Calculated properties

- C15 ScCo2, (210) surface plane: r²SCAN surface energy 2.20 J/m²
- tetragonal Mn9Cu2Al5 [P4mm], (001) surface plane: r²SCAN surface energy 1.63 J/m²
- cubic K2LiGdH6 [Fm-3m], (110) surface plane: r²SCAN+rVV10 surface energy 0.33 J/m²
- galena (PbS), (210) surface plane: r²SCAN+rVV10 surface energy 0.44 J/m²
- tetragonal Zn4PS2Br [I-4], (102) surface plane: r²SCAN surface energy 0.52 J/m²
- rhombohedral ZnBeSiO4 [R3], (11-20) surface plane: r²SCAN surface energy 1.40 J/m²
- monoclinic K6Bi2O [C2/c], (20-3) surface plane: r²SCAN+rVV10 surface energy 0.35 J/m²
- CoAl2 [Fm-3m], (311) surface, no spin: r²SCAN surface energy 1.63 J/m²
- tetragonal HfNi3 [I4/mmm], (112) surface plane, NSP calculation: r²SCAN surface energy 2.48 J/m²
- monoclinic AcVO4 [P2_1/c], (130) surface plane: r²SCAN surface energy 0.67 J/m²
- monoclinic K2PbSnCl6 [P2_1/c], (101) surface plane: r²SCAN+rVV10 (remark: perhaps lowered by a distortion) surface energy 0.25 J/m²
- MgZn2Cl6 [Pmmn], (001) surface: r²SCAN+rVV10 surface energy 0.10 J/m²